DFT results

- tetragonal SrCu2In2 (I4/mmm, No. 139): PBEsol average DOS within approximately ±0.2 eV of the Fermi level 0.498 states/eV per atom, direction-averaged ωp 6.089 eV, ωp (basal plane) 6.489 eV, bare c-axis plasma frequency ωp,c 5.195 eV, (ρλ)_avg over directions 10.91 10⁻¹⁶ Ω m², ρλ figure of merit for basal-plane transport 9.528 10⁻¹⁶ Ω m²
- hexagonal FePd5 (P-62m, No. 189): PBEsol (remark: without LO-TO splitting) ω_max(Γ) 234 cm⁻¹
- SnSi13 (R3m), on the lattice of GeSi13: PBEsol theoretical band gap 0.00 eV
- cubic MgLa2Zn (Fm-3m, No. 225): PBEsol formation energy -0.15 eV/atom
- GaInS2 (R-3m): r²SCAN formation energy -0.53 eV/atom
- L12 Pt3Sn: HISS lowest zone-center optical phonon frequency (negative if imaginary) 100.0 cm⁻¹
- monoclinic SOCl2 (P2_1/m, No. 11), under 2 GPa: r²SCAN+D3(BJ) (remark: without LO-TO splitting) ω_max(Γ) 1247 cm⁻¹
- rhombohedral MgGeS2 (R-3m, No. 166): r²SCAN theoretical band gap 1.23 eV
- monoclinic CaGa2S2Te2 (C2, No. 5): PBEsol isotropic aggregate VS 1.820 km s⁻¹, Debye temperature (elastic) 199.1 K
- cubic LiTiRhPb (F-43m, No. 216): PBEsol Hill-averaged shear modulus GH 48.22 GPa, aggregate Young's modulus Y (VRH) 128.6 GPa, elastic constant C11 169.9 GPa, elastic constant C12 108.5 GPa, elastic constant C44 65.26 GPa
- tetragonal SrNb2Au2 (I4/mmm, No. 139): r²SCAN mean nearest-neighbour (NN) spacing 2.901 Å, cell parameter a 3.964 Å, c 14.09 Å, ⟨dNN⟩ (Au site, 5-fold coordination) 2.875 Å
- tetragonal BaCu2AlS4 (I-42m, No. 121): r²SCAN mean atomic volume 21.0 Å³ per atom